When CuSn₅O₆ (copper tin oxide) (P4mm) (+1.2% biaxial strain in the (001) plane) is calculated with rev-vdW-DF2, the a-axis length is 3.888 Å, the lattice parameter c is 13.77 Å, the density is 6.008 g cm⁻³, the mean NN distance is 2.184 Å, the d_min(O–first shell) is 1.971 Å and the maximum first-shell O–neighbour separation r_max is 2.275 Å. We ran DFT (PBE) on NaLi2CuTiSe4 (P-42m) (-2% biaxial strain in the (001) plane) and found that its a-axis length is 6.165 Å, its lattice parameter c is 5.818 Å, its density is 3.486 g cm⁻³, its mean NN distance is 2.496 Å, its d_min(Li–first shell) is 2.593 Å and its maximum first-shell Li–neighbour separation r_max is 2.593 Å. When Hf₂Au₃Ga₃ intermetallic (Amm2) is calculated with DFT (PBEsol), the a-axis length is 4.629 Å, the lattice constant b is 5.937 Å, the lattice parameter c is 9.987 Å, the density is 14.00 g cm⁻³, the mean NN distance is 2.810 Å and the d_min(Ga–first shell) is 2.803 Å. When Bi₂RuAlO₆ (bismuth ruthenium aluminum oxide) (C2/m) (at 3 GPa) is calculated with DFT (r2SCAN), the a-axis length is 5.683 Å, the lattice constant b is 5.390 Å, the lattice parameter c is 7.651 Å, the density is 9.108 g cm⁻³, the mean NN distance is 1.969 Å and the average distance from the Al site to its 6 nearest neighbors is 1.915 Å. When MoVS₄ (molybdenum vanadium sulfide) (P-6m2) (+1% biaxial strain in the (0001) plane) is calculated with PBE+D3(BJ), the a-axis length is 3.176 Å, the lattice parameter c is 11.77 Å, the density is 4.441 g cm⁻³, the mean NN distance is 2.379 Å, the d_min(Mo–first shell) is 2.404 Å and the maximum first-shell Mo–neighbour separation r_max is 2.404 Å. We ran DFT (PBEsol) on MnFe₂Al intermetallic (I4/mmm) (at 12 GPa) and found that its a-axis length is 3.898 Å, its lattice parameter c is 5.500 Å, its density is 7.694 g cm⁻³, its mean NN distance is 2.385 Å, its d_min(Mn–first shell) is 2.385 Å and its maximum first-shell Mn–neighbour separation r_max is 2.385 Å. When GeSi₁₃ (R3m) (+1.2% biaxial strain in the (0001) plane) is calculated with DFT (PBEsol), the a-axis length is 3.898 Å, the lattice parameter c is 65.67 Å, the density is 2.523 g cm⁻³, the mean NN distance is 2.357 Å, the d_min(Ge–first shell) is 2.391 Å and the maximum first-shell Ge–neighbour separation r_max is 2.402 Å. When Zr2OsCu (P4/mmm) (-1.6% uniaxial strain along [110]) is calculated with DFT (PBE), the a-axis length is 3.242 Å, the lattice parameter c is 6.687 Å, the density is 10.31 g cm⁻³, the mean NN distance is 2.815 Å, the d_min(Cu–first shell) is 2.825 Å and the maximum first-shell Cu–neighbour separation r_max is 2.864 Å.